Calculated properties

NH2 adsorbed on bare bixbyite Y2O3(111), coverage 0.52 per nm², intact
functional: r2SCAN+rVV10
shortest bond from adsorbate N to surface Y: 2.47 Å
largest change in N-H bond length on adsorption: -0.007 Å